Calculated properties

According to r2SCAN + T-matrix and Boltzmann transport, Na on Si's site in 4H-SiC (space group P63mc) (4H polytype, quasi-cubic (k) Si site, neutral, 3 unpaired electrons, 1e20 defects/cm³, averaged over directions) (remark: this method missed its lab check; leaves out scattering by the defect's spin or reorientation; the change in the bonds probably reaches beyond the atoms calculated) has a κ_L at 200 K of 292 W/m-K, a κ_L at 400 K of 132 W/m-K and a κ_L at 600 K of 90.4 W/m-K.